Simulation summary

When a neutral vacant S site (site 3 of 4) in ordered VSSe₀.₅Te₀.₅ (P3m1) (36-atom supercell, elemental reference states) is calculated with SevenNet-l3i5 (machine-learned potential) (remark: doubtful: it includes the strain energy of another functional's geometry), the formation energy is 0.93 eV. We ran LDA on a neutral Si-on-Ge antisite (site 5 of 7) in Ge7Si (Pmn21) (32-atom cell, Ge-rich) (remark: doubtful: it includes the strain energy of another functional's geometry) and found that its formation energy is -0.21 eV. When a neutral N interstitial in BN (F-43m) (32-atom cell, B-rich) is calculated with r2SCAN+rVV10, the formation energy is 11.96 eV. When neutral Si on the Pt site (next to 6 Si and 4 Ti) in TiPtSi₂ (Pm) (32-atom supercell, elemental reference states) is calculated with PBE (remark: doubtful: it includes the strain energy of another functional's geometry), the formation energy is 2.03 eV. When a neutral vacant In site in ordered In₀.₅Al₀.₅N (P3m1) (36-atom supercell, elemental reference states) is calculated with PBEsol, the formation energy is 6.46 eV. We ran MACE-MPA-0 (machine-learned potential) on neutral Al on the As site in ordered AlAs₀.₅P₀.₅ (P4̄m2) (32-atom supercell, elemental reference states) and found that its formation energy is 2.68 eV. We ran SevenNet-l3i5 (machine-learned potential) on a neutral vacant O site (next to 2 Hf) in Ba₃HfTi₂O₉ (Cmm2) (30-atom supercell, elemental reference states) and found that its formation energy is 6.52 eV. When neutral interstitial B in cubic magnesium germanide (24-atom simulation cell, Mg-rich chemical potentials) is calculated with PBEsol (remark: doubtful), the formation energy is 3.04 eV.